DFT results

Formula; Case; Method; Remark; Result
bare Ru(0001); "reaction [C6H17N2Si]* + Ru(acac)2(CO)2 → [C6H17N2Si]Ru(acac)2(CO)* + CO (Ru(acac)2(CO)2 = bis(acetylacetonato)dicarbonylruthenium) at a full inhibitor layer of bis(dimethylamino)dimethylsilane (bound by SiMe2(NMe2)2 → SiC6H17N2* + ½ H2; 1.9 per nm²), 1.57 nm² cell, gas at 10 Pa"; transition-state theory on rev-vdW-DF2//r2SCAN+rVV10; "not checked against measurements; from a constrained structure, not a true saddle; with estimated vibrations"; log k (base 10, k in s⁻¹) for the surface reaction from the adsorbed state at 250 °C -7.4
amorphous MoO3 surface bearing 4.1 OH groups per square nanometer, a model of the native oxide on Mo metal; "reaction MoCl5 → MoCl4* + Cl* at a full inhibitor layer of acetic acid (bound by AcOH + OH* → C2H3O2* + H2O; 4.1 per nm²), less one molecule per cell,, 1.46 nm² cell, gas at 10 Pa"; transition-state theory on optB88-vdW//r2SCAN+rVV10; "not checked against measurements; from a constrained structure, not a true saddle; may be too low, as electrons probably enter the slab's coarsely sampled conduction band; one patch of a glass that a learned potential made; the reference layer relaxed to a lower form; with estimated vibrations"; log k (base 10, k in s⁻¹) for the surface reaction from the adsorbed state at 400 °C 10.4
a-TiO2 (4.1 OH/nm²); "reaction O-[C3H9Si]* + TiCl4 → O-TiCl3* + [C3H9Si]Cl at a full inhibitor layer of (dimethylamino)trimethylsilane (bound by SiMe3(NMe2) + H* → SiC3H9* + C2H7N; 3.4 per nm²), less one molecule per cell,, 1.46 nm² cell, gas at 10 Pa"; transition-state theory on HSE06-D3(BJ)//r2SCAN+rVV10; "not checked against measurements; one patch of a glass that a learned potential made; with estimated vibrations"; log k (base 10, k in s⁻¹) for the surface reaction from the adsorbed state at 250 °C 0.4
clean W(110); "reaction Hf(NMe2)4 → Hf(NMe2)3* + NMe2* (Hf(NMe2)4 = tetrakis(dimethylamido)hafnium) at a full inhibitor layer of (tert-butyl)(dimethylamino)dimethylsilane (bound by SiMe2(tBu)(NMe2) → SiC8H20N* + ½ H2; 2.0 per nm²), 1.48 nm² cell, gas at 10 Pa"; transition-state theory on optB88-vdW//r2SCAN+rVV10; "not checked against measurements; a higher saddle may lie on the way; the inhibitors move aside, over an unknown barrier; with estimated vibrations"; log k (base 10, k in s⁻¹) for the surface reaction from the adsorbed state at 250 °C -24.1
bare TiN(100); "reaction Ru(tmm)(CO)3 → Ru(tmm)(CO)2* + CO* (Ru(tmm)(CO)3 = tricarbonyl(trimethylenemethane)ruthenium) at a full inhibitor layer of diethyl sulfide (bound by Et2S → C2H5S* + C2H5*; 2.2 per nm²), 1.78 nm² cell, gas at 10 Pa"; transition-state theory on optB88-vdW//r2SCAN+rVV10; "not checked against measurements; a higher saddle may lie on the way; an unconfirmed saddle; other bonds change too; with estimated vibrations"; log k (base 10, k in s⁻¹) for the surface reaction from the adsorbed state at 250 °C -6.4
a-SiO2 (4.1 OH/nm²); "reaction O-H* + MoO2Cl2 → O-MoO2Cl* + HCl at a full inhibitor layer of phenylphosphonic acid (bound by PhPO3H2 + OH* → PC6H6O3* + H2O; 3.4 per nm²), 1.45 nm² cell, gas at 10 Pa"; transition-state theory on ωB97M-V//r2SCAN+rVV10; "not checked against measurements; a higher saddle may lie on the way; a surface atom is drawn up, over an unknown barrier; an unconfirmed saddle; one patch of a glass that a learned potential made; the slab has a lower form; with estimated vibrations"; log k (base 10, k in s⁻¹) for the surface reaction from the adsorbed state at 400 °C -4.8
amorphous Si3N4 with 4.3 NH2 and 4.3 NH per nm²; "reaction N-H* + Hf(NMe2)4 → N-Hf(NMe2)3* + HNMe2 (Hf(NMe2)4 = tetrakis(dimethylamido)hafnium) at a full inhibitor layer of 1,2-ethanedithiol (bound by ethanedithiol + NH2* → C2H5S2* + NH3; 3.4 per nm²), less one molecule per cell,, 1.16 nm² cell, gas at 10 Pa"; transition-state theory on optB88-vdW//r2SCAN+rVV10; "not checked against measurements; its edge-sharing tetrahedra may be unusually reactive; one patch of a glass that a learned potential made; the reference layer relaxed to a lower form; the slab has a lower form; with estimated vibrations"; log k (base 10, k in s⁻¹) for the surface reaction from the adsorbed state at 250 °C -10.1
a-Al2O3 (7.2 OH/nm²); "reaction [C8H11O2Si]* + Mo(CO)6 → [C8H11O2Si]Mo(CO)5* + CO at a full inhibitor layer of trimethoxy(phenyl)silane (bound by SiPh(OMe)3 + H* → SiC8H11O2* + CH4O; 1.8 per nm²), less one molecule per cell,, 1.11 nm² cell, gas at 10 Pa"; transition-state theory on optB88-vdW//r2SCAN+rVV10; "not checked against measurements; one patch of a glass that a learned potential made; the slab has a lower form; with estimated vibrations"; log k (base 10, k in s⁻¹) for the surface reaction from the adsorbed state at 250 °C -1.6
clean Cu(111); "reaction Ru(EtCp)2 → Ru(EtCp)* + EtCp* (Ru(EtCp)2 = bis(ethylcyclopentadienyl)ruthenium) at a full inhibitor layer of 1,2-ethanedithiol (bound by ethanedithiol → C2H5S2* + ½ H2; 6.1 per nm²), 1.48 nm² cell, gas at 10 Pa"; transition-state theory on rev-vdW-DF2//r2SCAN+rVV10; "not checked against measurements; a surface atom is drawn up, over an unknown barrier; from a constrained structure, not a true saddle; with estimated vibrations"; log k (base 10, k in s⁻¹) for the surface reaction from the adsorbed state at 250 °C -13.3
hydroxylated ZrO2(-111) in the monoclinic phase, with 4.5 bridging OH/nm²; "reaction Ru(tmm)(CO)3 → Ru(tmm)(CO)2* + CO (Ru(tmm)(CO)3 = tricarbonyl(trimethylenemethane)ruthenium) at a full inhibitor layer of ethanol (bound by EtOH + OH* → C2H5O* + H2O; 4.5 per nm²), 1.33 nm² cell, gas at 10 Pa"; transition-state theory on HSE06-D3(BJ)//r2SCAN+rVV10; "not checked against measurements; a higher saddle may lie on the way; from a constrained structure, not a true saddle; the constraint may raise the top; with estimated vibrations"; log k (base 10, k in s⁻¹) for the surface reaction from the adsorbed state at 250 °C -19.7
clean Co(0001); "reaction [C6H5N]H* + CoCp(CO)2 → [C6H5N]Co(CO)2* + CpH (CoCp(CO)2 = dicarbonyl(cyclopentadienyl)cobalt) at a full inhibitor layer of aniline (bound by aniline → C6H6N* + ½ H2; 2.0 per nm²), 1.47 nm² cell, gas at 10 Pa"; transition-state theory on rev-vdW-DF2//r2SCAN+rVV10; "not checked against measurements; with estimated vibrations"; log k (base 10, k in s⁻¹) for the surface reaction from the adsorbed state at 250 °C -2.4
a-HfO2 (6.7 OH/nm²); "reaction HfCl4 → HfCl3* + Cl* at a full inhibitor layer of pinacolborane (bound by HBpin + H* → BC6H12O2* + H2; 3.3 per nm²), 1.19 nm² cell, gas at 10 Pa"; transition-state theory on optB88-vdW//r2SCAN+rVV10; "not checked against measurements; from a constrained structure, not a true saddle; one patch of a glass that a learned potential made; the top may be a constrained point on the way into the layer; with estimated vibrations"; log k (base 10, k in s⁻¹) for the surface reaction from the adsorbed state at 250 °C -19.9